compound	space group	system	functional	calculated band gap [eV]
NbWS₃Te	P3m1	biaxial ε_∥ = -1.6%, (0001) plane	LDA	0.00